1. α-cristobalite SiO2(101) with 4.9 single silanols per nm², reaction O-HfCl3* + NH3 → O-HfCl2(NH2)* + HCl (co-reactant's ligand exchange; following O-H* + HfCl4 → O-HfCl3* + HCl; the grafted Hf is bonded to one O and one OH of the surface), 1.63 nm² cell: r²SCAN+rVV10 (remark: the saddle may be that of another motion) TS distance between the H and Cl atoms that become bonded 1.29 Å, TS distance between the Hf and N atoms that become bonded 2.05 Å, TS bond length of the N–H bond that is cleaved 2.99 Å, TS bond length of the Hf–Cl bond that is cleaved 4.37 Å, lower bound on the TS imaginary frequency 81 cm-1
2. chlorine-covered silicon (001)-2×1 surface with its in-plane lattice parameter changed by −1.5%, reaction H(g) + Cl* → HCl(g) (abstraction by a radical) at a surface Si atom, 2.29 nm² surface cell: r²SCAN+rVV10 TS distance between the H and Cl atoms that become bonded 1.68 Å, TS bond length of the Si–Cl bond that is cleaved 2.20 Å, lower bound on the TS imaginary frequency 697 cm-1